Simulation summary

formula	symmetry	case	theory	result
YSc6InN8	C2/m, No. 12	+1% biaxial strain in the (001) plane	r2SCAN	largest In–ligand distance in the first coordination shell 2.408 Å; lattice strain perpendicular to the (001) planes -0.548 %
In2Al3As3Sb2	Imm2, No. 44	+0.5% biaxial strain in the (001) plane	HSE06	largest In–ligand distance in the first coordination shell 2.768 Å; lattice strain perpendicular to the (001) planes -0.505 %
In4Te3	Pnnm, No. 58	-1.5% biaxial strain in the (100) plane	r2SCAN	largest In–ligand distance in the first coordination shell 3.563 Å; lattice strain perpendicular to the (100) planes 0.742 %
Ti8FeCo3In4	P1, No. 1	at 12 GPa	r2SCAN	largest In–ligand distance in the first coordination shell 3.032 Å; ΔV/V -8.358 %
AgAu5In4Sb4	P-1	at 1.5 GPa	r2SCAN	largest In–ligand distance in the first coordination shell 2.893 Å; ΔV/V -2.019 %
Cd3In2Al	Cmmm	-2.4% biaxial strain in the (001) plane	r2SCAN	largest In–ligand distance in the first coordination shell 3.637 Å; lattice strain perpendicular to the (001) planes 2.196 %
In2Ga2P3Sb	Cm, No. 8	-3% biaxial strain in the (010) plane	PBEsol	largest In–ligand distance in the first coordination shell 2.679 Å; lattice strain perpendicular to the (010) planes 2.566 %
InAl3N2As2	Cm, No. 8	at 3 GPa	r2SCAN	largest In–ligand distance in the first coordination shell 2.191 Å; ΔV/V -2.714 %